Computed values

- amorphous phase of In-Ga-Zn-O with 5:1:3 cation stoichiometry, O atom (bonded to 2 In, 1 Ga and 1 Zn; 2.79 Å from the defect) at an O vacancy with one H 3.8 Å away (charge -1; as H on metal; the missing O was bonded to 1 Ga and 2 Zn; the metals nearest to the vacant site are In at 1.6 Å, In at 1.8 Å, Zn at 1.9 Å, Zn at 3.5 Å and In at 3.6 Å): r²SCAN (remark: such values missed their lab check; a learned potential made the glass; it may ionize in a larger cell; metals trap two of the electrons, and in HSE06 such forms are almost never as stable as charge +1) C_Q(¹⁷O) 3.47 MHz, quadrupolar asymmetry parameter η$_Q$ 0.55
- wurtzite AlN, ($\mathrm{Vac_{Al}}$ + $\mathrm{Ga_{Al}}$) complex, charge 0, spin 3/2, about Cs symmetry, nucleus: Ga with 4 N at 1.92 to 1.95 Å, part of the defect, 3.75 Å from the atom with the most spin: HSE (remark: the isotropic part lacks core polarization) Fermi contact term for ⁶⁹Ga -26.7 MHz, axial hyperfine coupling constant b of ⁶⁹Ga (with A∥ = a + 2b) 1.05 MHz
- bare GaP(110), etch step *GaBr + HBr(g) → *GaBr-Br + H (on 1 P), where Br is shared with Ga (HBr splitting its H-Br bond; once the site has reacted with 1 HBr), 1.25 nm² cell: RPBE//r2SCAN+rVV10 (remark: not checked against measurements; a barrierless path may exist; a higher saddle may lie on the way; the saddle covers only a later part of the step) forward activation energy, relative to the initial state (IS) 0.78 eV, E$_{TS}$ relative to the separated reactants -0.32 eV
- dissociation of adsorbed Ta(NH)Cl$_4$ to adsorbed TaCl$_4$ and NH on N-terminated ε-TaN(10$\bar{1}$1): r2SCAN+rVV10//rev-vdW-DF2 (remark: the same calculation in rev-vdW-DF2 missed its lab check; a bond is so stretched that an adsorbate may be little more than its pieces; the saddle has no imaginary mode on a rigid slab; the barrier may be too low, as DFT didn't follow the whole path) transition-state energy relative to the adsorbed reactant 0.94 eV